compound; space group; case; theory; remark; specific surface energy [J m-2]
Tl2TiF6; P-3m1, #164; (11-20)-oriented surface, thickness t = 8.8 Å; PBEsol+U; -; 0.26
MnP-type PtSi; -; (100)-oriented surface, thickness t = 8.5 Å; RPBE; doubtful: it includes the strain energy of another functional's geometry; 1.43
alpha-Ta2C; P-3m1; (11-20) surface, 7.7 Å film; DFT-LDA; doubtful: it includes the strain energy of another functional's geometry; 3.88
HCdOCl; P63mc, #186; (11-20)-oriented surface, thickness t = 7.3 Å; r2SCAN meta-GGA; -; 0.46
vacancy-ordered double perovskite Rb2TiCl6; Fm-3m; (111) surface, 11.8 Å film; PET-OMAD-S (machine-learned potential); -; 0.06
L10 NiPt; P4/mmm, #123; (110)-oriented surface, thickness t = 9.5 Å; GGA-PBEsol; -; 2.45
ordered Mg0.5Zn0.5O; Pmc21, #26; (010)-oriented surface, thickness t = 5.6 Å; optB88-vdW; doubtful: it includes the strain energy of another functional's geometry; 1.59
IrNiSi2; Pmc21, #26; (010)-oriented surface, thickness t = 11.9 Å; MACE-MPA-0 (machine-learned potential); -; 2.41
ordered ZnS0.75Se0.25; Cm, #8; (010)-oriented surface, thickness t = 5.8 Å; DFT-LDA; doubtful: it includes the strain energy of another functional's geometry; 0.59
ScZn3; P63/mmc, #194; (0001)-oriented surface, thickness t = 8.6 Å; GGA-PBEsol; -; 1.25
rocksalt ScN; -; (001)-oriented surface, thickness t = 6.8 Å; PET-OMat-S (machine-learned potential); -; 1.17
TiAl4; C2/m, #12; (001)-oriented surface, thickness t = 10.2 Å; GGA-PBEsol; doubtful: it includes the strain energy of another functional's geometry; 1.40
MgZnSe2; P3m1; (11-20) surface, 6.1 Å film; PBE+D4; doubtful: it includes the strain energy of another functional's geometry; 0.53
orthorhombic NiSi; Pnma, #62; (100)-oriented surface, thickness t = 7.6 Å; GGA-PBEsol; -; 2.42
ordered CdS0.6Se0.4; R3m, #160; (11-20)-oriented surface, thickness t = 6.4 Å; PET-OMat-S (machine-learned potential); -; 0.33
TaN; P63/mmc, #194; (10-10)-oriented surface, thickness t = 5.1 Å; DFT-LDA; doubtful: it includes the strain energy of another functional's geometry; 2.53
Ti6C5N; C2/m; (010) surface, 13.5 Å film; PET-OMAD-S (machine-learned potential); -; 4.01
CoSi2; P-3m1, #164; (11-20)-oriented surface, thickness t = 4.2 Å; DFT-LDA; doubtful: it includes the strain energy of another functional's geometry; 1.73
ordered InP0.6As0.4; Imm2, #44; (100)-oriented surface, thickness t = 4.3 Å; GGA-PBE; -; 0.43
Sr2H3I; P-3m1, #164; (11-20)-oriented surface, thickness t = 6.4 Å; PET-OMat-S+D3(BJ) (machine-learned potential); -; 0.60
FeCo2Pd; P4mm; (110) surface, 3.7 Å film; GGA-PBE; -; 1.96
α-Sr2VO4; I4/mmm, #139; (001)-oriented surface, thickness t = 12.6 Å; SevenNet-0 (machine-learned potential); -; 0.60
ZrP2; Pnma, #62; (010)-oriented surface, thickness t = 5.3 Å; optB88-vdW; doubtful: it includes the strain energy of another functional's geometry; 1.46
NaAlSi; P4/nmm, #129; (100)-oriented surface, thickness t = 10.2 Å; RPBE+D3; doubtful: it includes the strain energy of another functional's geometry; 0.81